Computed values

(101)-oriented alpha-cristobalite SiO₂ with 4.9 Q3 Si-OH surface sites per nm², band of the Si-O stretch of OH bonded to Si (mixed with the motion of the slab's own bonds; 2 modes per cell) at the reacting site before the step O-HfI3* + H → O-HfI2* + HI (earlier: HfI4 binds at O-H and loses I as HI), computational cell 1.6 nm² in area | r²SCAN+rVV10 (remark: such values missed their lab check in r2SCAN+rVV10) | harmonic wavenumber (intensity-weighted mean): 953 cm-1 | harmonic wavenumber with D in place of H: 935 cm-1